Simulation summary

DFT-r2SCAN predicts that the (110) facet of WPd3Cu2 in P4/mmm, #123 (5.9 Å thick film) has a specific surface energy of 2.07 J m-2.

DFT-r2SCAN predicts that Zn25Fe2Se27 in Imm2, #44 (close dopant pair) has a calculated width of the largest electronic gap close to EF of 0.688 eV and a calculated HOMO-LUMO energy gap ΔEHL of 0.688 eV.

HSE12s predicts that the (100) facet of SrNiGa3 in I4mm, #107 (6.4 Å thick film) has an electron work function of 3.62 eV.

DFT-r2SCAN predicts that BeCd2ZnS4 in R3m, #160 has a hole effective mass (harmonic mean over directions) of 0.503 m0.